- SiO2-on-silicon system with (001) substrate orientation, O atom (bonded to 1 Si at 1.62 Å and 1 Sb at 1.98 Å with an angle of 135°; bonded to the added Sb; 1.7 Å into the amorphous SiO2 from the interface) at a Si dangling bond (backed by three O) with Sb in place of the Si (charge 0; 3.0 Å into the amorphous SiO2 from the interface) in a stack: PBEsol ΔSCF on HSE06 geometries (remark: atoms' shifts narrowly missed their lab check; one small model of the interface) O 1s CLS vs. the same atom with the defect absent -0.83 eV, contribution of initial-state effects to the oxygen 1s XPS shift compared with the same atom without the defect -0.25 eV, core-hole screening contribution to the O 1s shift with respect to the same atom in the absence of the defect -0.58 eV
- hydroxylated hexagonal La2O3(0001), with 10.0 OH per nm², surface O atom (bonded to H and 3 La, and to Mo of the adsorbate; donating an H bond to Cl; 0.1 Å below the adsorbate-free surface's top heavy atom) beside intact adsorbed MoO2Cl2, coverage 0.83 per nm²: PBEsol ΔSCF on r²SCAN+rVV10 geometries (remark: its lab check passed, but had no case like this; one of several forms of this termination; the surface is metastable, as it has a lower form; partly dissociated, with a bond stretched by over 18%; the substrate's O line converged slowly; a bond of the surface opens; a little less sure, as it converged slowly) O 1s chemical shift referenced to the substrate's own O 1s line 2.20 eV
- amorphous In-Ga oxide (In:Ga = 1:2), O atom (neighbours Ga at 1.88 Å (which has 5 O), In at 2.16 Å (5 O), In at 2.20 Å (5 O), Ga at 2.20 Å (5 O); 1.39 Å from the defect) at an O vacancy (charge 0; the missing O was bonded to 2 In and 2 Ga; nearest metals In at 1.8 Å, Ga at 2.1 Å, Ga at 2.1 Å, In at 2.6 Å and Ga at 3.3 Å): LAK ΔSCF on r²SCAN geometries (remark: not checked against measurements; a learned potential made the glass) core-electron binding energy shift ΔCEBE of O 1s from the O mean in the defect-free film 0.18 eV
- amorphous HfO2 on amorphous InGa3Zn2O8, O atom (bonded to 1 Sn at 1.92 Å, 1 Ga at 1.92 Å and 1 In at 2.07 Å; bonded to the added Sn; 2.3 Å into the amorphous InGa3Zn2O8 from the interface) at Sn on Ga's site with added H (charge +2; 2.3 Å into the amorphous InGa3Zn2O8 from the interface) in a stack: PBEsol ΔSCF on HSE06 geometries (remark: atoms' shifts narrowly missed their lab check; one small model of the interface; includes a wider rearrangement of the stack; atoms move off their sites) O 1s CLS vs. the same atom with the defect absent 0.40 eV, contribution of initial-state effects to the oxygen 1s XPS shift compared with the same atom without the defect 0.39 eV, core-hole screening contribution to the O 1s shift with respect to the same atom in the absence of the defect 0.01 eV
- amorphous indium gallium zinc oxide with an atomic ratio of In:Ga:Zn = 2:1:3, O atom (neighbours Ga at 1.84 Å (which has 5 O), Zn at 1.88 Å (4 O), Zn at 1.94 Å (4 O); 2.76 Å from the defect) at an O vacancy holding one H (charge +1; as H on metal; the missing O was bonded to 1 In, 1 Ga and 1 Zn; nearest metals Zn at 1.9 Å, In at 2.2 Å, In at 3.0 Å, Zn at 3.1 Å and Zn at 3.1 Å): r²SCAN ΔSCF (remark: not checked against measurements; a learned potential made the glass; includes a lasting rearrangement of the glass; without the cell's charged background, about 0.2 eV higher per unit of positive charge) core-electron binding energy shift ΔCEBE of O 1s from the O mean in the defect-free film -0.75 eV
- non-crystalline In-Ga oxide of metal composition In:Ga = 3:1, O atom (neighbours Ga at 1.91 Å (which has 5 O), In at 2.07 Å (5 O), In at 2.17 Å (5 O); 2.17 Å from the defect) at an O vacancy (charge 0; the missing O was bonded to 3 In and 1 Ga; nearest metals In at 1.8 Å, In at 2.0 Å, Ga at 2.1 Å, In at 2.7 Å and Ga at 3.7 Å): LAK ΔSCF on r²SCAN geometries (remark: not checked against measurements; a learned potential made the glass; it may ionize in a larger cell) core-electron binding energy shift ΔCEBE of O 1s from the O mean in the defect-free film 0.16 eV
- amorphous indium gallium zinc oxide with an atomic ratio of In:Ga:Zn = 2:1:2, O atom (of those within 4 Å) whose 1s level changes most at an O vacancy holding one H (charge -1; with two electrons trapped on metals): LAK ΔSCF on r²SCAN geometries (remark: not checked against measurements; a learned potential made the glass; without the cell's charged background, about 0.2 eV higher per unit of positive charge; most sites may ionize in a larger cell; some sites aren't minima in HSE06; some sites include a lasting rearrangement of the glass; most sites are probably less stable than at charge +1) mean O 1s core-level binding-energy shift over 25 sites (relative to the O mean in the defect-free film) -0.15 eV, O 1s binding energy minus its mean over O atoms in the defect-free film, lowest of 25 sites -0.94 eV, O 1s BE shift vs. the defect-free film's O mean (highest of 25 sites) 1.06 eV, ΔBE(O 1s) vs. the defect-free film's O mean, avg. of the 3 sites bonded to 3 In + 1 Zn 0.41 eV, average O 1s chemical shift for oxygen bonded to 1 In, 1 Ga and 1 Zn (3 sites, relative to the mean oxygen binding energy in the defect-free film) -0.27 eV, ΔBE(O 1s) vs. the defect-free film's O mean, avg. of the 3 sites bonded to 1 In + 2 Zn -0.54 eV
- amorphous Al2O3 with an amorphous HfO2 overlayer, O atom (bonded to 2 Al at 1.70 to 1.76 Å with an angle of 145°; 4.4 Å from the defect's centre; 5.5 Å into the amorphous Al2O3 from the other interface) at an O vacancy (charge 0; 4.2 Å into the amorphous Al2O3 from the interface) in a stack: HSE06 ΔSCF (remark: atoms' shifts narrowly missed their lab check; one small model of the interface; not converged with the cell's size) O 1s CLS vs. the same atom with the defect absent 0.15 eV